DFT results

[AM05] NaCl-type cadmium selenide: E_form = -0.49 eV/atom [measured: CdSe (α, P63mc): formation enthalpy = -142.6 kJ/mol (298.15 K, Knudsen/torsion effusion)]